First-principles data

AlGa7N8 in P3m1 / PET-MAD-S 1.6+D3(BJ) (machine-learned potential) / energy of mixing ΔE_mix (reference states: GaN and AlN, both in space group P63mc): 0.742 meV per atom
HfZr3O8 (hafnium zirconium oxide) in Pmm2, No. 25, substitutional N impurity at the O site (site 5 of 6), 1 in 16 / DFT (PBEsol) (remark: doubtful) / max. atomic spin moment ms: 0.426 Bohr magnetons
CuSi2P3 in P3m1, No. 156, substitutional Se impurity at the P site (next to 4 Si), 1 in 12 / PBE+D3 (remark: doubtful: it includes the strain energy of another functional's geometry) / energy of substitution: 1.11 eV
InAlN2 in Pmn21, neutral In interstitial, 32-atom cell / DFT (PBE) / calculated largest eigenvalue gap in the neighborhood of the Fermi level: 0.819 eV / calculated highest occupied to lowest unoccupied eigenvalue gap: 0.000 eV; vs experiment: Al0.5In0.5N (alloy, wurtzite, P63mc): optical gap 2.56 eV (film, sputtered on sapphire, degenerate n-type 10^20-10^21 cm-3, Burstein-Moss shifted)
MgSnSSe (11-20) in R3m, No. 160, 5.9 Å film / HSE06@PBE / calculated direct band gap: 2.614 eV
Ga2Al2N2AsP in P2, neutral O interstitial, 32-atom cell / DFT (r2SCAN) / maximum change in position of a host atom: 0.707 Å
InAlSb2 (indium aluminum antimonide) in R3m, No. 160, (11-20) surface, 6.8 Å film / PET-MAD-S 1.6 (machine-learned potential) / surface energy σ: 0.55 J/m²
ScCl3 in R-3, sheet, 1 layer / GLLB-SC (remark: doubtful) / hole effective mass mh* harmonically averaged over directions: 0.972 mₑ
CaF2-type NiSi2 (110), 7.6 Å film / DFT (PBEsol) / surface energy σ: 1.33 J/m²
PbSnTe2 (lead tin telluride), (110) surface slab, about 10 Å thick ({100} on the underlying cubic axes), with Ge for the outermost Sn / DFT (LDA) / conduction band minimum below the vacuum level: 4.42 eV
BaSrTiSnO6 in I-4, No. 82 / DFT (PBEsol) / E_f: -2.78 eV/atom
filled skutterudite LaFe4P12, neutral La-on-Fe antisite defect, 34-atom cell / DFT (r2SCAN) / mean density of states in a window of roughly ±0.4 eV centred on EF: 0.131 states/eV per atom
ScGaN2 in P3m1, (11-20) surface, 5.1 Å film / DFT (PBE) / surface energy σ: 1.44 J/m²
TiTaNbC3 in I4mm, (110) surface, 6.6 Å film / MACE-MPA-0 (machine-learned potential) / surface energy σ: 1.96 J/m²
Mg2SSe in P3m1, (11-20) surface, 4.1 Å film / DFT (PBE) / conduction band minimum below the vacuum level: 3.25 eV
PdTa2S3Se3, sheet / DFT (PBEsol) (remark: doubtful) / workfunction: 5.38 eV
Pt-Al compound Pt2Al3 in P-3m1, No. 164, substitutional Ga impurity at the Al site (11-fold site), 1 in 18 / DFT (r2SCAN) / energy of substitution: 0.72 eV
Si2Se3S in C2, No. 5 / DFT (PBEsol) / crystallographic density Dx: 3.675 g/cc / average nearest-neighbour interatomic distance: 2.223 Å / cell parameter a: 10.52 Å / b-axis length: 5.773 Å / cell parameter along the c axis: 5.680 Å / ∠(a, c) of the conventional cell: 121.6 deg
BiSbSe2Te in C2/m, No. 12, two-dimensional crystal, 2 layers / PBE+D3(BJ) / energy of cleavage: 0.42 J/m²
SnGeO4 (010) in P2_12_12, No. 18, 10.2 Å film / PBE+D3(BJ) / conduction band minimum below the vacuum level: 6.05 eV
In3AlGa2S3Se3 in Cm, sheet, 2 layers / PBEsol+D3 (remark: doubtful) / conduction band minimum below the vacuum level: 3.82 eV
FeBr3 in R-3, neutral Fe vacancy, under -2.4% of biaxial strain in the (0001) plane, 32-atom cell / rVV10 (remark: doubtful) / net spin magnetisation per cell: 2 Bohr magnetons / max. atomic spin moment ms: 2.561 Bohr magnetons
Ge7Si in P3m1, In substituting for Si, 1 in 4 / DFT (r2SCAN) (remark: doubtful) / energy of substitution: 0.60 eV
GaAl4P3As2 in Cm, No. 8, neutral Al vacancy defect (next to 2 As and 2 P), 30-atom cell / DFT (PBE) / average displacement of first-nearest-neighbor atoms away from the defect site: -0.130 Å / maximum change in position of a host atom: 0.154 Å